Simulation summary

Al3InP2Sb2 (space group C2) / PET-OMAD-S (machine-learned potential) / compression modulus 62 GPa
ordered GaP0.5Sb0.5 (space group C2/m), (010) face, 5.5 Å thick film / HISS (remark: doubtful: it includes the strain energy of another functional's geometry) / γ_surf 0.63 J/m2
Hf4ZrS6Se4 (space group P3m1), neutral Se vacancy (site 4 of 4), 45-atom cell, from the pure elements / rVV10 / ΔE_f 3.39 eV
SnSi3C2Ge2 (space group Fmm2), neutral Ge-on-Sn antisite, 32-atom cell, from the pure elements / r2SCAN (remark: doubtful: the cells may differ in a second way, such as a distortion that only some of them made, so their differences needn't come from the stated change) / ΔE_f -0.28 eV
As2W (space group C2/m), Li substitutional on W, site fraction 1/12 / AM05 (remark: doubtful: it includes the strain energy of another functional's geometry) / substitution energy E_sub -0.27 eV
CoSi4 (space group P3_121) / r2SCAN+rVV10 / electronic density of states near the Fermi level (within about 0.4 eV) 0.211 states/eV per atom
ZrSe (space group Cmcm) / vdW-DF-cx / volume per atom 19.8 Å3/atom
CGeSi2 (space group C2), (100) face, 17.2 Å thick film / PBEsol / γ_surf 1.12 J/m2